{"formula": "hydroxylated monoclinic HfO2(-111), with 2.3 terminal OH and 2.3 bridging OH per nm²", "case": "surface O atom (bonded to 3 Hf, and to Hf of the adsorbate; 1.3 Å below the adsorbate-free surface's top heavy atom) beside reacted HfCl4 (split into Cl3Hf (on Hf and O) and Cl (on Hf)), coverage 0.76 per nm²", "xc": "r2SCAN+rVV10", "remark": "other products may be lower", "shortest O–Hf bond length [angstrom]": 2.25, "longest O–Hf bond length [angstrom]": 2.30, "surface–adsorbate O–Hf bond length [angstrom]": 2.13}